Calculated properties

At the r2SCAN+rVV10 level, a surface O atom (bonded to 3 Al, and to Zr of the adsorbate; level with the adsorbate-free surface's top heavy atom; one of 3 alike) beside intact adsorbed Zr(NEtMe)4 on clean α-Al2O3(0001) surface (coverage 0.73 per nm²) shows a shortest bond length O-Al of 1.78 Å, a longest bond length O-Al of 1.98 Å and a bond length O-Zr (to the adsorbate) of 2.39 Å.
At the HSE06 + Boltzmann transport with a constant mean free path level, BaPdAs (space group P-6m2) (r2SCAN structure) (remark: the same calculation in r2SCAN missed its lab check; without dispersion, so weakly bound layers or chains may lie too far apart; so anisotropic that a polycrystal's value can lie far from the mean) shows an apparent carrier density from the size of the mean Hall coefficient at 295 K of 0.702 ×10²² cm⁻³ and a Hall mobility at 295 K per nm of mean free path of 4.53 cm²/(V s).
According to r2SCAN meta-GGA, wurtzite GaN with B on 8.33% of the cation sites ((0001) film at +1% biaxial strain, one quasi-random Ga44B4N48 cell, uniform polarization reversal through the layered hexagonal structure) (remark: not checked against measurements) has a switching barrier of 439.4 meV per formula unit and an energy of the reversed state relative to the start, with the dopants left in place of -0.1 meV per formula unit.
According to RPBE//rev-vdW-DF2, CH2C(O)CHCC(ads) → CCCHCO(ads) + CH2(ads) on CoSi2(111) with Si termination (remark: not checked against measurements) has a reaction energy (each species adsorbed separately) of 0.64 eV.
At the r2SCAN+rVV10 level, a free-standing (010) film of 4 cation layers cut from non-polar orthorhombic (Pbcn) HfO2 (indexed on a 4.9 × 5.7 × 5.2 Å cell, bare) (remark: not checked against measurements) shows a mean bond length of O bound to 2 cations (at the surface) of 2.01 Å, a mean Bader charge of O bound to 2 cations (at the surface) of -1.28 e, a mean bond length of O bound to 3 cations (at the surface) of 2.07 Å and a mean Bader charge of O bound to 3 cations (at the surface) of -1.31 e.
According to HSE06 + Boltzmann transport with a constant mean free path, orthorhombic ScAlGe (space group Cmcm) (r2SCAN structure, axes a < c < b) (remark: the same calculation in r2SCAN missed its lab check) has an apparent carrier density from the size of the mean Hall coefficient at 295 K of 1.76 ×10²² cm⁻³ and a Hall mobility at 295 K per nm of mean free path of 1.81 cm²/(V s).
At the DFT-LDA level, rock salt Al0.75Sc0.25N with Zr on 12.5% of the cation sites and compensating vacancies on 4.17% of the cation sites (stress-free, one quasi-random Al28Sc12Zr6N48 cell) (remark: not checked against measurements) shows a lattice constant a of 4.226 Å.
According to rev-vdW-DF2//r2SCAN+rVV10, the reaction Zr(hfac)* + F* + Hhfac(g) → Zr(hfac)2* + HF(g) at a top Zr atom (originally bonded to already come out onto the surface, 6.4 Å from its site, and has 6 F) on fluorinated (-111) surface of monoclinic ZrO2 with 18.0 F atoms per nm² (in a rebuilt form of the surface, 1.33 nm² cell) (remark: not checked against measurements; crowded by its periodic images; the surface has many rebuilt forms, and lower ones may exist; the surface is metastable, as it has a lower form) has a reaction energy of the ligand's uptake of -0.43 eV.
According to ωB97M-V without VV10//ωB97X-D3(BJ), gaseous Ta(NtBu)(NEt2) (name: (tert-butylimido)(diethylamido)tantalum) (remark: not checked against measurements) has a mean static electronic polarizability of 28.7 Å³.
According to r2SCAN-D4//ωB97X-D3(BJ), the gas-phase dissociation Ru(Me-amd)(CO)2 → Ru(Me-amd)(CO) + CO (Me-amd: N,N'-dimethylacetamidinato) (remark: not checked against measurements) has a bond dissociation energy at 0 K of 2.61 eV.
According to optB88-vdW//rev-vdW-DF2, Mo(PF3)3(ads) → Mo(PF3)2(ads) + PF3(ads) on Mo3Si(110) with Si termination (remark: this method puts whole depositions too far uphill) has a reaction energy (each species adsorbed separately) of 0.15 eV.
According to harmonic transition-state theory on rev-vdW-DF2, cleavage of iodine from surface-bound SiI3CH2CHCH2, with SiI2CH2CHCH2 and I both staying adsorbed, on NiSi2(111) terminated by silicon (remark: this method missed its lab check on barriers) has a log10 of the forward rate constant in s⁻¹ (200 °C) of 6.9, a log10 of the forward rate constant in s⁻¹ (300 °C) of 8.0, a log10 of the forward rate constant in s⁻¹ (400 °C) of 8.7, a log10 of the backward rate constant in s⁻¹ (300 °C, per site at unit coverages) of -2.2 and a log10 of the reaction probability per collision from the gas (300 °C) of -1.0.
At the scalar-relativistic CCSD(T) level, a pair of neutral In and Os atoms in vacuum (lowest electronic state found, relative to the separate atoms) (remark: not checked against measurements) shows an interaction energy (0.9 Å apart) of 455.0 eV and an interaction energy (1 Å apart) of 286.6 eV.
At the HSE06 hybrid DFT level, a defect pair of a Hf substitutional on Al and an O substitutional on N (Hf_Al–O_N) in wurtzite aluminum nitride (space group P6_3mc) (in its lowest form at each charge) (remark: not checked against measurements) shows a relaxation volume (charge 0) of 12.0 Å³, a slope of the formation energy with tensile biaxial strain in the (001) plane (charge 0) of -211 meV/%, a slope of the formation energy with tensile strain under uniaxial stress along [100] (charge 0, minimum over orientations) of -76 meV/% and a slope of the formation energy with tensile strain under uniaxial stress along [100] (charge 0, maximum over orientations) of -74 meV/%.
According to ωB97M-V//PBE0-D3(BJ), the gas-phase reaction SeH(SH) → Se + H2S (remark: not checked against measurements) has a reaction enthalpy at 298 K of 162.7 kJ/mol, a Gibbs energy of reaction at 298 K and 1 bar of 131 kJ/mol, a Gibbs energy of reaction at 500 K and 1 bar of 110 kJ/mol and a Gibbs energy of reaction at 700 K and 1 bar of 88 kJ/mol.
According to LAK on r2SCAN geometries, a Zn atom (bonded to 4 O; 3.83 Å from the defect) at interstitial H (charge +1; as a hydroxyl; nearest metals Zn at 2.3 Å, Ga at 2.5 Å, Zn at 2.6 Å, Ga at 2.7 Å and Zn at 3.4 Å) in amorphous InGaZnO4 (remark: such values missed their lab check; a learned potential made the glass) has a quadrupole coupling C_Q of ⁶⁷Zn of 30.6 MHz.